rhombohedral In₃GaAlN₅ (R3m, No. 160) (biaxially strained by -1.5% in the (101̄0) plane) was studied in PBEsol, where its volume equals 13 Å³/atom.

tetragonal WNbMoAl (P4mm, No. 99) was studied in HSEsol, where its computed band gap equals 0.0 eV.

tetragonal cadmium indium sulfide (I4/m, No. 87) was studied in TPSS (remark: doubtful: it includes the strain energy of another functional's geometry), where its energy of formation equals -0.5 eV/atom.

SiC (P3m1) (+3% biaxial strain in the (11-20) plane) was studied in GW (G0W0 from HSE06), where its computed smallest direct gap equals 4.042 eV. In experiments on unstrained SiC (cubic, F-43m), the smallest direct gap is 6.0 eV (300 K).

Within mBEEF, Zr6CN5 (P-3m1) is found to have an energy of formation of -1.7 eV/atom.

orthorhombic Ta₂FeCoCu₄ (Cmmm, No. 65) was studied in PBEsol, where its bulk modulus equals 218 GPa.

Within PET-MAD-S 1.6+D3(BJ) (machine-learned potential), AgCuGa2Te3S (Cm) (+3% biaxial strain in the (001) plane) (remark: without LO-TO splitting) is found to have a top optical phonon of 297 cm-1.

hexagonal Ta₃Mo₃Ge₂Si (P6̄2m, No. 189) was studied in r2SCAN+SOC, where its energy of formation equals -0.4 eV/atom.

Within r2SCAN, tetragonal Ca₆AgAuGa₄ (I4/mmm, No. 139) is found to have an energy of formation of -0.5 eV/atom.

Within PBEsol, Rb2PbCl6 (Fm-3m) (remark: doubtful) is found to have a mean electronic relative permittivity of 3.355 and a long-wavelength refractive index (mean over directions) of 1.832.

Within LDA, SnSi4C5 (Imm2) is found to have a computed band gap of 0.9 eV.

RbLi2BN2 (I4/mmm) (on the lattice of KLi2BN2) was studied in HSEsol, where its computed band gap equals 4.6 eV.